Simulation summary

[r2SCAN molecular dynamics] m-HfO2(-111) surface, modified from bare by replacing O with 2 Cl (3.1 nm⁻²), recoil ejection of HfCl from the surface, Hf at z_top − 2.33 Å (z_top = highest atom), HfCl kicked as one unit along the outward normal with its shared ligands, bonded to the surface via 4 Hf-O, 1 Hf-Cl and 1 Cl-Hf, A = 1.31 nm², T = 0 K, 25.31 eV recoil, single trajectory, fragment = kicked atoms + ligands that went with them − any that came off: upward displacement of the departing fragment at t = 10.63 fs = 0.50 Å, upward displacement of the departing fragment at t = 22.72 fs = 1.04 Å, upward displacement of the departing fragment at t = 35.86 fs = 1.57 Å, upward displacement of the departing fragment at t = 49.74 fs = 2.08 Å, upward displacement of the departing fragment at t = 64.61 fs = 2.56 Å, upward displacement of the departing fragment at t = 81.33 fs = 3.03 Å